Crystal  Case  Theory  Remark  Result
bare NiSi (010) substrate (Pnma axes, b < a, c)  surface Ni atom (bonded to 5 Si, and to Cl of the adsorbate; level with the adsorbate-free surface's top heavy atom) beside reacted MoCl5 (split into Cl4Mo (on Ni and Si) and Cl (on Si)), coverage = 0.89/nm2  r2SCAN on r2SCAN+rVV10 geometries  the thin slab distorts; the surface is metastable, as it has a lower form; other products may be lower  atoms-in-molecules (AIM) charge on Ni in the ground state -0.09 e; Q_Bader of Ni (final state, incl. core-hole charge) 0.20 e
bare NiAl(110) surface  surface Ni atom (bonded to 6 Al and 4 Ni, and to F of the adsorbate; 0.2 Å below the adsorbate-free surface's top heavy atom; one of 2 alike) beside reacted SF4 (split into S (on Al and Ni), 2 × F (on Al and Ni) and 2 × F (on Al)), coverage = 1.08/nm2  r2SCAN on r2SCAN+rVV10 geometries  other products may be lower  atoms-in-molecules (AIM) charge on Ni in the ground state -1.31 e; Q_Bader of Ni (final state, incl. core-hole charge) -0.60 e; spread of the Ni 2p3/2 initial-state shifts across like atoms (highest minus lowest) 0.14 eV